DFT results

- amorphous InGaZnO₄ cooled from the melt at 3 K/ps, O atom (of a hydroxyl; neighbours Ga at 1.97 Å (which has 4 O), In at 2.23 Å (5 O), In at 2.58 Å (6 O); H at 0.993 Å; 0.99 Å from the defect) at interstitial H (charge -1; as a hydroxyl; nearest metals Ga at 2.3 Å, Ga at 2.5 Å, In at 2.7 Å, In at 2.9 Å and Ga at 2.9 Å): HSE06 on r²SCAN geometries (remark: such values missed their lab check; a learned potential made the glass; it may ionize in a larger cell; metals trap two of the electrons, and in HSE06 such forms are almost never as stable as charge +1; includes a lasting rearrangement of the glass) ¹⁷O C_Q 4.67 MHz, asymmetry η_Q of the quadrupole coupling tensor 0.63